| compound | system | theory | remark | C_Q (e²qQ/h) of ¹⁷O [MHz] |
|---|---|---|---|---|
| InGaZnO4 quenched into the amorphous state at 3 K ps⁻¹ | O atom (bonded to 1 In and 3 Zn at 1.96 to 2.13 Å), defect-free, quenched sample 7 | r2SCAN with semicore states | such values missed their lab check; a learned potential made the glass | -2.12 |